According to HSE06, a LuCu$_{2}$O$_{4}$(110) slab (I4$_{1}$/a, No. 88) (O termination above 2 Cu, from the bulk band edges) has an electron affinity (EA) of 5.11 eV.

At the r2SCAN with HSE06 band edges level, a Ca atom occupying a Na lattice site in Na$_{4}$AgF$_{5}$ (Immm, No. 71) (4i site, fractional coordinates 0, 0, 0.2, growth regime where this defect forms most readily) (remark: further charges may be stable) shows a formation energy for E$_{F}$ in the middle of the band gap of 2.26 eV.